First-principles data

bare β-Ga2O3 (010) surface, surface O atom (bonded to 2 Ga, and to Zn of the adsorbate; 0.1 Å below the adsorbate-free surface's top heavy atom) beside reacted ZnEt2 (split into C2H5Zn (on Ga and O) and C2H5 (on Ga)), adsorbed at an areal density of 0.73/nm²; r2SCAN+rVV10 (remark: the surface is metastable, as it has a lower form; other products may be lower); shortest bond length O-Ga 1.89 Å; longest bond length O-Ga 1.90 Å; bond length O-Zn (to the adsorbate) 1.88 Å